Task: estimate the r²SCAN result for SnIn2ZnP4 in I-42m, #121.
Answer: largest shear thickness coupling k2 0.0 %, largest clamped film e31f 0.01 C/m² and largest harvesting figure 0 GPa

Task: estimate the r²SCAN result for Y5La11O24 in C2, #5.
Answer: largest shear thickness coupling k2 0.1 %, largest clamped film e31f 0.05 C/m² and largest harvesting figure 0.02 GPa

Q: What does r²SCAN give for ZnSe in R3m, #160?
A: The largest shear thickness coupling k2 is 0.0 %, the largest clamped film e31f is 0.03 C/m² and the largest harvesting figure is 0.01 GPa.

Task: estimate the r²SCAN result for Nb2O5 in P212121.
Answer: largest shear thickness coupling k2 8.2 %, largest clamped film e31f 0.95 C/m² and largest harvesting figure 4.0 GPa

Q: What does r²SCAN+U and HSE06 give for MnNbMoO6 in P42nm?
A: The largest shear thickness coupling k2 is 15.5 %, the largest clamped film e31f is 4.90 C/m² and the largest harvesting figure is 22.3 GPa.

Q: What does r²SCAN+U and HSE06 give for CoCuAs2O7 in P1, #1?
A: The largest shear thickness coupling k2 is 7.3 %, the largest clamped film e31f is 1.01 C/m² and the largest harvesting figure is 8.2 GPa.

Q: What does r²SCAN+rVV10 and r²SCAN give for Se2S in C2, #5?
A: The largest shear thickness coupling k2 is 44.9 %, the largest clamped film e31f is 0.64 C/m² and the largest harvesting figure is 4.9 GPa.

Task: estimate the r²SCAN+rVV10 and r²SCAN result for CdZn2Te3 in Cc.
Answer: largest shear thickness coupling k2 0.0 %, largest clamped film e31f 0.02 C/m² and largest harvesting figure 0 GPa

Q: What does r²SCAN give for Al5O3N3 in Pmm2, #25?
A: The largest shear thickness coupling k2 is 11.1 %, the largest clamped film e31f is 0.61 C/m² and the largest harvesting figure is 6.8 GPa.

Q: What does r²SCAN+rVV10 and r²SCAN give for P2TeSe6 in R3, #146?
A: The largest shear thickness coupling k2 is 10.1 %, the largest clamped film e31f is 0.85 C/m² and the largest harvesting figure is 2.7 GPa.

Task: estimate the r²SCAN+rVV10 and r²SCAN result for CuAu-ordered Ga2SbAs in P-4m2, #115.
Answer: largest shear thickness coupling k2 1.0 %, largest clamped film e31f 0.27 C/m² and largest harvesting figure 0.5 GPa

Q: What does r²SCAN+rVV10 and PBEsol+U give for In4MnZnS8 in Cm, #8?
A: The largest shear thickness coupling k2 is 1.2 %, the largest clamped film e31f is 0.14 C/m² and the largest harvesting figure is 0.21 GPa.

Task: estimate the r²SCAN result for CdCu2SiTeS3 in Cm, #8.
Answer: largest shear thickness coupling k2 2.0 %, largest clamped film e31f 0.29 C/m² and largest harvesting figure 0.88 GPa

Task: estimate the r²SCAN and HSE06 result for GdTa7O19 in P-6c2.
Answer: largest shear thickness coupling k2 0.1 %, largest clamped film e31f 0.11 C/m² and largest harvesting figure 0 GPa

Task: estimate the r²SCAN result for B2AsP in P-4m2, #115.
Answer: largest shear thickness coupling k2 0.2 %, largest clamped film e31f 0.16 C/m² and largest harvesting figure 0.33 GPa

Q: What does r²SCAN give for Sr2Sn3O8 in P63mc?
A: The largest shear thickness coupling k2 is 3.8 %, the largest clamped film e31f is 0.42 C/m² and the largest harvesting figure is 2.7 GPa.